Simulation summary

Within DFT-PBE, the (11-20) face of CuPt-type InGaAs2 (4.2 Å thick) (remark: doubtful: it includes the strain energy of another functional's geometry) is found to have a γ_surf of 0.36 J m-2.
Within MEAM (force field), the (110) surface of B2 CoAl (Pm-3m) (8.1 Å film) is found to have a γ_surf of 1.79 J m-2.
The (0001) face of FeCo2 (P-3m1, trigonal) (12.3 Å thick) was studied in DFT (LDA) (remark: doubtful: it includes the strain energy of another functional's geometry), where its γ_surf equals 2.77 J m-2.
Within CHGNet 0.3.0 (machine-learned potential), the (11-20) face of Ni2SeS (P-6m2, hexagonal) (7.1 Å thick) is found to have a γ_surf of -0.10 J m-2.
The (100) face of GeSnO4 (Cmmm, orthorhombic) (9.8 Å thick) was studied in DFT-PBE, where its γ_surf equals 1.02 J m-2.
Within SevenNet-0 (machine-learned potential), the (100) face of GaAl4N5 (C2/m, monoclinic) (4.2 Å thick) is found to have a γ_surf of 3.60 J m-2.
Within rSCAN, the (110) face of BN (F-43m, cubic) (10.2 Å thick) (remark: doubtful: it includes the strain energy of another functional's geometry) is found to have a γ_surf of 3.01 J m-2.
The (10-10) face of Ti2CO (R-3m, rhombohedral) (3.5 Å thick) was studied in DFT-PBEsol, where its γ_surf equals 2.62 J m-2.